We ran r2SCAN on tetragonal Sc3SiC (space group P4/mbm) and found that its colour CIELAB (L*) is 72, its colour CIELAB (a*) is -1, its colour CIELAB (b*) is 4 and its colour CIELAB (C*) is 4.

When cubic La4RhAg (space group F-43m) is calculated with r2SCAN, the electrons per atom (filled shells, La 5d) is 2.2, the band centre from the Fermi level (filled shells, La 5d) is -1.44 eV, the electrons per atom (filled shells, La 4f) is 0.1, the band centre from the Fermi level (filled shells, La 4f) is -1.52 eV, the electrons per atom (filled shells, Rh 4d) is 8.3 and the band centre from the Fermi level (filled shells, Rh 4d) is -2.74 eV.

When RhSbTe4 (space group P2/m) is calculated with r2SCAN+rVV10, the absorption of a small sphere in water (400 to 700 nm) is 12 μm²/μm³ and the absorption of a small sphere in water (700 to 1350 nm) is 3.7 μm²/μm³.

We ran r2SCAN on tetragonal La2FeRuSi2 (space group P-4m2) and found that its nearest neighbours (Fe–Si) is 2.39 Å, its nearest neighbours (Ru–Si) is 2.39 Å and its nearest neighbours (La–Fe) is 3.05 Å.

We ran r2SCAN on CsAu3Si (space group C2/m) and found that its states at Fermi level with spin-orbit coupling is 0.22 per eV per atom.

We ran r2SCAN on KLiTiO3 (space group Cmcm) and found that its formation energy is -2.76 eV/atom.

When cubic Ag6MgBr8 (space group Fm-3m) is calculated with r2SCAN+rVV10, the mean Bader charge (Ag) is 0.53 e, the mean Bader charge (Mg) is 1.71 e and the mean Bader charge (Br) is -0.61 e.

We ran r2SCAN on orthorhombic Sc4GaS2 (space group Cmcm) and found that its reflectance (450 nm) is 40 %, its reflectance (550 nm) is 47 %, its reflectance (633 nm) is 50 % and its reflectance (650 nm) is 49 %.

When Cs3Al2Bi3 (space group P21/m) is calculated with r2SCAN + SOC, the r2SCAN gap with the coupling is 0.46 eV.

When tetragonal Cs2OsO2Cl4 (space group I4/mmm) is calculated with r2SCAN+rVV10, the mean Bader charge (Cs) is 0.89 e, the mean Bader charge (Os) is 2.14 e, the mean Bader charge (O) is -0.82 e and the mean Bader charge (Cl) is -0.57 e.

When Ni2IrSb6 (space group P-31m) is calculated with r2SCAN, the resistivity times mean free path along worst axis is 39.2 ×10⁻¹⁶ Ω m².

We ran r2SCAN on tetragonal Pd5BiTe (space group P4/mmm) and found that its bulk modulus is 125 GPa.

When tetragonal SrMg2AuSi (space group I4mm) is calculated with r2SCAN, the reflectance (450 nm) is 57 %, the reflectance (550 nm) is 56 %, the reflectance (633 nm) is 51 % and the reflectance (650 nm) is 50 %.

When orthorhombic V2Rh5Ir (space group Amm2) is calculated with r2SCAN, the reflectance (450 nm) is 73 %, the reflectance (550 nm) is 73 %, the reflectance (633 nm) is 71 % and the reflectance (650 nm) is 70 %.

We ran r2SCAN+rVV10 on rhombohedral TlNdTe2 (space group R-3m) and found that its mean electron effective mass is 0.57 m_e.

When tetragonal PtCu5Au2 (space group I4/mmm) is calculated with r2SCAN, the shear modulus is 51.8 GPa, the Young's modulus is 141 GPa, the Poisson ratio is 0.36, the density is 13.9 g/cm³, the hydrostatic bulk modulus is 171 GPa and the universal anisotropy index is 0.90.

We ran r2SCAN on tetragonal Cu4Au2Al (space group I4/mmm) and found that its resistivity times mean free path along worst axis is 12.7 ×10⁻¹⁶ Ω m².

We ran r2SCAN on trigonal BaMgAu2Zn2 (space group P-3m1) and found that its formation energy is -0.55 eV/atom.

When monoclinic cesium trichlorochromate(II) (space group C2/c) is calculated with r2SCAN+U+rVV10, the energy above hull is 0.0 meV/atom and the density is 3.53 g/cm³.

We ran r2SCAN+rVV10 shifted to the HSE06 gap on triclinic C18H18N4O8S2Zn (space group P-1) and found that its refractive index at 589 nm (at 7° from b) is 1.58, its refractive index at 589 nm (nearly perpendicular to the bc plane) is 2.03 and its refractive index at 589 nm (at 16° from c) is 2.21.

When tetragonal AgAu4Zn15 (space group P4/mmm) is calculated with r2SCAN, the reflectance (450 nm) is 79 %, the reflectance (550 nm) is 82 %, the reflectance (633 nm) is 84 % and the reflectance (650 nm) is 84 %.

We ran r2SCAN on rhombohedral La2NiIr3 (space group R-3m) and found that its permittivity at 633 nm (ε1) is -7.9 and its permittivity at 633 nm (ε2) is 22.

We ran HSE06 on CsCuZrTeS2 (space group Cmcm) and found that its calculated band gap is 0.39 eV.

We ran r2SCAN+U on double perovskite La2FeCrO6 (space group P21/c) and found that its hole mass (along b) is 3.9 m_e, its hole mass (at 15° from the normal to the bc plane) is 5.2 m_e and its hole mass (at 15° from c) is 6.1 m_e.